Simulation summary

Formula  Symmetry  Functional  Remark  net magnetization [Bohr magnetons per atom]
Li2ScMgPbBi  R3m  HSE06  -  0.00
ordered Hf0.25Zr0.75N  P-3m1, No. 164  r²SCAN  -  0.00
CrTiNbO6  P-42_1m, No. 113  r2SCAN+U  the magnetic order is undecided  0.33
Li5Ag3Ti4O12  C2/m, No. 12  HSE06  -  0.00
Rb6GaP2  Ibam, No. 72  r²SCAN  the magnetic order is undecided  0.04
Y3Bi2Te3  P4/nmm  r2SCAN+rVV10  -  0.00
Na2Pt3Sb  R-3m, No. 166  r²SCAN  -  0.00
MnIrAl4  Pmmm, No. 47  r²SCAN  -  0.00
LaScSb2  R-3m, No. 166  r²SCAN  -  0.00
BaMgSnBi  I4/mmm  r2SCAN+rVV10  -  0.00
V4S7  P-3, No. 147  r²SCAN  the magnetic order is undecided  0.55
Ta5Sb2As  I4/mcm, No. 140  r2SCAN+rVV10  -  0.00